{"compound": "Al3Co2", "space_group": "P-3m1", "method": "TM", "volume [Å³ per atom]": 13.2}
{"compound": "Al2Rh", "space_group": "Pmmm", "system": "constrained to the Al2Cu lattice", "method": "hybrid DFT (HSE06)", "remark": "doubtful: it relaxed to a cell whose proportions differ from the given one's by over 8%", "density of states within about 0.2 eV of the Fermi level [states/eV per atom]": 0.245}
{"compound": "CsNaSeF6", "space_group": "P312", "system": "ε_biax = +2% in the (0001) plane, all other strains zero", "method": "r2SCAN+D3(BJ)-ATM", "calculated band gap [eV]": 4.80}
{"compound": "SrYIn4", "space_group": "I-4m2", "method": "DFT-PBEsol", "volume [Å³ per atom]": 28.6}
{"compound": "FeAgO4", "space_group": "I-4", "method": "DFT (r2SCAN)", "formation energy [eV per atom]": -0.55}
{"compound": "Au2AgCu2Sn", "space_group": "P-4m2", "method": "PET-OMat-S (machine-learned potential)", "volume [Å³ per atom]": 19.7}
{"compound": "zinc gallium oxide spinel", "method": "rVV10", "volume [Å³ per atom]": 11.0}
{"compound": "Si4GeSn3", "space_group": "Cm", "method": "PET-OMat-S (machine-learned potential)", "formation energy [eV per atom]": 0.15}